Calculated properties

Within DD-PBE0 on HSE06 geometries, the (Pt_Si + B_Si) complex in diamond cubic Si (charge 0, spin 1/2, about C3v symmetry, nucleus: Si with 1 B at 2.07 Å and 3 Si at 2.38 to 2.40 Å, 2.07 Å from the atom with the most spin, mean of 3 alike) is found to have a net unpaired spin inside the atomic Voronoi polyhedron of 0.015 electrons.